Calculated properties

| crystal | system | functional | isotropic ⁷Li hyperfine coupling a [MHz] | axial ⁷Li hyperfine coupling b (A∥ = a + 2b) [MHz] | quadrupole coupling eQVzz/h of ⁷Li [MHz] | net spin on the atom (in its Voronoi cell) [electrons] |
|---|---|---|---|---|---|---|
| monoclinic Ga₂O₃ | Li-for-Ga substitution, charge -1, spin 1/2, on the Ga site with 4 O at a mean 1.84 Å, about Cs symmetry, nucleus: Li with 4 O at 1.83 to 2.03 Å, part of the defect, 2.03 Å from the atom with the most spin | DD-PBE0 on HSE06 geometries | -2.56 | 3.00 | -0.17 | -0.001 |
| GaN | complex of a Li-for-Ga substitution and a Zn-for-Ga substitution, charge -1, spin 1, about Cs symmetry, nucleus: Li with 4 N at 1.94 to 2.28 Å, part of the defect, 2.28 Å from the atom with the most spin | PBEsol on HSE06 geometries | -4.87 | -1.02 | 0.25 | 0.044 |